First-principles data

the oxidation of the Ge–Ge bond in the germanium cluster model Ge(OH)3–GeH3 by peracetic acid in aqueous solution (3 further explicit waters, etchant at 1 mol/L, multistep oxidation) was studied in ωB97M-V/C-PCM//B3LYP-D4 (remark: this method missed its lab check; ωB97M-V's barriers for Ge and SiGe are far above those from measured etch rates), where its Gibbs free energy of activation ΔG‡ at 25 °C for the greatest climb from the reactants or any previously reached minimum equals 127.3 kJ/mol and its log10 of the pseudo-first-order Eyring rate constant per bond in s⁻¹ at 25 °C and 1 mol/L etchant equals -9.5.